| Formula | Symmetry | System | Theory | Remark | Result |
|---|---|---|---|---|---|
| Sc4NiIn3 | P4/mmm | Pb substituting for In (site 1 of 2), 1 in 12 | BLYP | doubtful | net μ_spin per cell 0.005 μ_B |
| Co3RhN | Pm-3m | N-site C, 1 in 8 | r²SCAN | doubtful | net μ_spin per cell 52.77 μ_B |
| CdYbNa2Sb2 | Pmc21 | Cd-site Ag, 1 in 4 | GGA-PBEsol | doubtful | net μ_spin per cell 0.206 μ_B; largest single-site spin moment (m_max) 0.049 μ_B |
| MgAu2O4 | C2/c | neutral Mg-on-Au antisite, 28-atom cell | GGA-PBEsol | doubtful: it relaxed to a cell whose proportions differ from the given one's by over 8% | net μ_spin per cell 0.602 μ_B; largest single-site spin moment (m_max) 0.057 μ_B |